Computed values

PET-OMat-S (machine-learned potential) predicts that HfSi4C5 (R3m) has an atomic volume of 11.3 Å³/atom. PBEsol gives monoclinic YSc7N8 (P2/m, No. 10) an atomic volume of 11.5 Å³/atom.